Simulation summary

| Crystal | Space group | Method | Average volume per atom [A^3/atom] |
|---|---|---|---|
| HfSe2S | P2_1/m | DFT-r2SCAN | 23 |
| Rb2SiAs2 | Ibam | DFT-r2SCAN | 33 |